Q: What does LDA give for platinum ditelluride [P-3m1] (+1% biaxial strain in the (0001) plane)?
A: The density of states within about 0.2 eV of the Fermi level is 0.434 states/eV per atom, the energy relative to the unstrained cell is 2.547 meV/atom and the mean in-plane stress, positive in tension is 1.713 GPa.

Task: estimate the PET-OMat-S (machine-learned potential) result for Ni5Si [Cmmm] (+1.6% biaxial strain in the (001) plane).
Answer: volume 10.8 Å³/atom

Task: estimate the LDA result for UCuSb [P6_3/mmc].
Answer: formation energy 0.00 eV/atom

Task: estimate the r2SCAN+D3(BJ) result for C6H16O4P2 [P-1] (at 2 GPa).
Answer: calculated smallest direct gap 4.510 eV

Q: What does r2SCAN give for B11 TiAu (+1% biaxial strain in the (001) plane)?
A: The density of states within about 0.2 eV of the Fermi level is 0.510 states/eV per atom, the mean Fermi velocity is 4.102 10⁵ m/s, the energy relative to the unstrained cell is 1.675 meV/atom and the mean in-plane stress, positive in tension is 1.761 GPa.

Task: estimate the LDA result for InScAl2N4 [P3m1].
Answer: hole mass (harmonic mean over directions) 0.587 m_e

Q: What does r2SCAN give for a freestanding sheet of zinc chloride (remark: without LO-TO splitting)?
A: The highest zone-center phonon frequency is 279 cm-1.

Task: estimate the r2SCAN result for Nb2Si3C5 [I-4m2] (-2.4% biaxial strain in the (001) plane).
Answer: volume 11.5 Å³/atom

Q: What does r2SCAN give for Hf3Mn4Al [R-3m]?
A: The formation energy is -0.09 eV/atom.

Task: estimate the SG4 result for Nb3Ru [Pm-3n] (+1% uniaxial strain along [111], other dimensions held).
Answer: density of states within about 0.2 eV of the Fermi level 0.719 states/eV per atom

Task: estimate the r2SCAN result for In5Ga3P8 [C2/m].
Answer: volume 19.2 Å³/atom

Q: What does MS-PBEl give for BaPbSe3 [I4/mcm]?
A: The density of states within about 0.2 eV of the Fermi level is 0.071 states/eV per atom.

Q: What does PBEsol give for InNiGaF6 [P312]?
A: The net magnetic moment is 0.22 μB/atom.

Q: What does MACE-MPA-0 (machine-learned potential) give for Ni3P [I-4] (+2.4% uniaxial strain along [001])?
A: The energy relative to the unstrained cell is 2.612 meV/atom and the uniaxial stress, positive in tension is 3.071 GPa.

Q: What does rev-vdW-DF2+U give for C10H24Cu2N4O8 [P-1] (at 2 GPa) (remark: not the ground state; doubtful)?
A: The mean electron effective mass is 4.63 m_e.

Task: estimate the HSE06 result for Ge2PbS3 [P-3m1] (remark: doubtful: it includes the strain energy of another functional's geometry).
Answer: formation energy -0.23 eV/atom